Computed values

Crystal, Symmetry, Method, Direct absorption onset at α = 1 μm⁻¹ [eV], Theoretical absorption onset relative to the band gap [eV], Direct absorption onset at α = 10 μm⁻¹ [eV], α_direct at λ = 589 nm [per μm], "Ideal solar cell efficiency η (thickness L = 0.5 μm, direct absorption) [%]"
Na6HCl5, No. 12, r²SCAN shifted to the HSE06 gap, 6.07, 0.20, 6.11, 0.00, 0.0